First-principles data

According to DFT-PBEsol, cubic niobium vanadium iron antimonide Nb₃VFe₄Sb₄ [P-43m, No. 215] has an average electron effective mass of 0.40 m0. At the DFT-PBE level, tetragonal lithium indium oxide LiInO₂ [I4₁/amd, No. 141] (+1% biaxial strain in the (001) plane) shows an average electron effective mass of 0.30 m0. According to DFT-PBEsol, antifluorite Li₂Te [Fm-3m, No. 225] has an average electron effective mass of 0.35 m0. According to rev-vdW-DF2, trigonal SrAlSiH [P3m1, No. 156] has an average electron effective mass of 0.26 m0. At the DFT-PBEsol level, B1 BaSe (-1.5% uniaxial strain along [110]) (remark: doubtful) shows an average electron effective mass of 0.39 m0. According to mBJ, rhombohedral NaNCO [R3m, No. 160] (+0.5% biaxial strain in the (0001) plane) has an average electron effective mass of 0.71 m0. At the SCAN level, SnSi5 [I-4m2] shows an average electron effective mass of 0.29 m0. According to PBE+D3(BJ), trigonal ZnSiN₂ [P3m1, No. 156] (-1% biaxial strain in the (10-10) plane) has an average electron effective mass of 0.28 m0. According to WC, tetragonal cadmium zinc sulfide CdZnS₂ [P-4m2, No. 115] (on the lattice of CdZnSe2) has an average electron effective mass of 0.11 m0. According to non-SCC DFTB (tight binding), BN [F-43m] has an average electron effective mass of 0.53 m0. At the PBE+D3(BJ) level, rhombohedral BaCO₃ [R3m, No. 160] (+1.5% uniaxial strain along [0001]) shows an average electron effective mass of 0.91 m0. At the DFT-PBEsol level, rhombohedral CaCS₃ [R-3c, No. 167] shows an average electron effective mass of 0.84 m0.